{"formula": "KHS2O7", "sg": "P21/c", "xc": "r2SCAN", "shear modulus [GPa]": 8.5, "Young's modulus [GPa]": 21.9, "Poisson ratio": 0.28, "density [g/cm³]": 2.38, "hydrostatic bulk modulus [GPa]": 16.6, "universal anisotropy index": 0.45}
{"formula": "V-Co-Ru-Pt compound VCoRuPt", "sg": "Pmmm", "xc": "r2SCAN", "sizes of spin moments (with spin-orbit coupling, V) [μB]": 1.17, "sizes of spin moments (with spin-orbit coupling, Co) [μB]": 1.86, "sizes of spin moments (with spin-orbit coupling, Ru) [μB]": 0.92, "net spin moment (with spin-orbit coupling) [μB per formula unit]": 1.50}
{"formula": "Tb2Li3SbS6", "sg": "C2/m", "xc": "HSE06", "remark": "4f levels left out", "theoretical band gap [eV]": 2.6}
{"formula": "ordered CdTe0.2S0.8", "sg": "I-4m2", "xc": "r²SCAN+rVV10", "mean Bader basin volume (Cd) [Å³]": 21.3, "mean Bader basin volume (Te) [Å³]": 41.4, "mean Bader basin volume (S) [Å³]": 29.9}
{"formula": "Ca2MnWO6 (calcium manganese tungsten oxide)", "sg": "P21/c", "xc": "r²SCAN+U", "gap slope with pressure [meV/GPa]": -42.4, "theoretical gap slope with log volume [eV]": 6.15, "theoretical least direct gap slope with log volume [eV]": 6.15, "log moment slope with log volume": 0.12, "hydrostatic bulk modulus [GPa]": 145}
{"formula": "HBr3", "sg": "P-1", "xc": "r²SCAN+rVV10", "nearest neighbours (H–Br) [Å]": 1.46, "nearest neighbours (Br–Br) [Å]": 2.35}
{"formula": "RbAgPaTe3 (rubidium silver protactinium telluride)", "sg": "P21/m", "xc": "r²SCAN+rVV10", "volume [Å³ per atom]": 36}
{"formula": "Sc6CP2S3", "sg": "C2/m", "xc": "r2SCAN", "plasma frequency [eV]": 3.95, "rms Fermi velocity [×10⁵ m/s]": 5.98, "resistivity times mean free path [×10⁻¹⁶ Ω m²]": 19.4, "lowest plasma frequency [eV]": 3.52, "highest plasma frequency [eV]": 4.32, "resistivity times mean free path along best axis [×10⁻¹⁶ Ω m²]": 16.8}